DFT results

According to r2SCAN+rVV10//rev-vdW-DF2, the reaction Rh(MeCp)(chd)* + H* → Rh(chd)* + MeCpH* on Rh(211) precovered with 11.2 H per nm² (1.78 nm² cell, MeCpH: 1-methylcyclopentadiene, chd: 1,3-cyclohexadiene) (remark: the same calculation in rev-vdW-DF2 missed its lab check on clean surfaces' barriers; an adsorbate's ring lies on the surface, and has nearly left its metal; the barrier may be too low, as DFT didn't follow the whole path; only an estimate, as no saddle converged; the slab's lower magnetic state isn't used) has an activation barrier with respect to the separately adsorbed reactants of 1.21 eV.
At the r2SCAN+rVV10//rev-vdW-DF2 level, the reaction ZrCp2Cl* + AlH3Cl* → ZrHCp2Cl* + AlH2Cl* on Al-terminated D023-ZrAl3(110) (remark: the same calculation in rev-vdW-DF2 missed its lab check; the path may rise further; the barrier may be far too high, as the path may not begin at the reactant's lowest pose; only an estimate, as no saddle converged; further bonds break past the saddle) shows an activation barrier with respect to the separately adsorbed reactants of 0.76 eV.
According to RPBE//rev-vdW-DF2, the reaction MoF5* + H* → MoF4* + HF* on Si-terminated tetragonal MoSi2(112) precovered with 7.3 H per nm² (1.24 nm² cell) (remark: the surface itself rearranges; the layer rearranges into a higher form than its reference, and a lower one may exist; the path may rise further; only an estimate, as no saddle converged; further bonds break past the saddle) has an activation barrier with respect to the separately adsorbed reactants of 1.85 eV.
At the RPBE//rev-vdW-DF2 level, the conversion of Al(CH3CH(CH2)CH3)2 and Ti(CH3)Cl3 into Al(CH3CH(CH2)CH3)2Cl and Ti(CH3)Cl2 (all adsorbed) on the aluminum-terminated (110) face of Al3Ti (remark: only an estimate, as no saddle converged) shows an activation barrier with respect to the separately adsorbed reactants of 0.73 eV.
At the rev-vdW-DF2 level, the reaction Ir(cod)(Cp)* + O* → Ir(cyclo[CH2CH2CHCHCH2CHCHCH])(Cp)* + OH* on Ir(100) (cod: 1,5-cyclooctadiene) (remark: this method missed its lab check) shows an activation barrier with respect to the separately adsorbed reactants of 1.51 eV.
According to r2SCAN+rVV10//rev-vdW-DF2, the elementary step Ru(CO)5* + O* → Ru(CO)4* + CO2* on Ru(0001) (remark: the same calculation in rev-vdW-DF2 missed its lab check; a ligand is bound by another atom than usual; the barrier may be far too high, as the path may not begin at the reactant's lowest pose; the path's real top is probably higher; only an estimate, as no saddle converged) has an activation barrier with respect to the separately adsorbed reactants of 1.69 eV.
At the rev-vdW-DF2 level, the reaction MoH2Cp2* + H* → MoHCp2* + H2* on Mo(111) (remark: this method missed its lab check; an adsorbate's ring lies on the surface, and has nearly left its metal; the barrier may be far too high, as the path may not begin at the reactant's lowest pose) shows an activation barrier with respect to the separately adsorbed reactants of 2.87 eV.
According to rev-vdW-DF2, the reaction Ti(CH3)Cl3* + SiH3* → Ti(CH3)Cl2* + SiH3Cl* on Si/Ti-terminated C54-TiSi2(131) (axes a < b < c) (remark: this method missed its lab check; the barrier may be too low, as DFT didn't follow the whole path) has an activation barrier with respect to the separately adsorbed reactants of 1.53 eV.